crystal, system, theory, remark, "forward barrier Ea,fwd, referenced to the adsorbed reactant [eV]"
the reaction Co(iPr-dad)* → Co* + iPr-dad* on Co/Si-terminated CoSi(100), "iPr-dad: 1,4-diisopropyl-1,4-diazabutadiene", rev-vdW-DF2, "this method missed its lab check; the barrier may be too low, as DFT didn't follow the whole path; a much lower path may exist", 1.78